When MoGeSi (Cmmm) (-2.4% [001] uniaxial strain) is calculated with PBE, the longest distance from Si to its first shell of neighbours is 2.756 Å and the mean transverse strain is 0.370 %.
We ran PBEsol on PtPdGeSi (Pm) (-1% [100] uniaxial strain) and found that its longest distance from Si to its first shell of neighbours is 2.893 Å and its mean transverse strain is 0.354 %.
When ordered Sn0.25Ge0.5Si0.25 (Cm) (+1.5% [100] uniaxial strain) is calculated with PBE, the longest distance from Si to its first shell of neighbours is 2.647 Å and the mean transverse strain is -0.249 %.
When ordered Ge0.5Si0.5O2 (Cmmm) (-1% [100] uniaxial strain) is calculated with PBEsol, the longest distance from Si to its first shell of neighbours is 1.804 Å and the mean transverse strain is 0.136 %.
When C49 titanium disilicide (Cmcm) ((010) plane strained biaxially by +1.5%) is calculated with PBE, the longest distance from Si to its first shell of neighbours is 2.824 Å and the strain normal to the (010) plane is -0.921 %.
When ordered Sn0.5Si0.5O2 (Cmmm) ((010) plane strained biaxially by +3%) is calculated with PBE, the longest distance from Si to its first shell of neighbours is 1.913 Å and the strain normal to the (010) plane is -0.599 %.
When ordered Sn0.25Si0.75O2 (C2/m) (-2% [010] uniaxial strain) is calculated with PBEsol, the longest distance from Si to its first shell of neighbours is 1.901 Å and the mean transverse strain is 0.653 %.
We ran PBE on GeSi2 (C2/c) ((001) plane strained biaxially by -1.2%) and found that its longest distance from Si to its first shell of neighbours is 2.433 Å and its strain normal to the (001) plane is 0.381 %.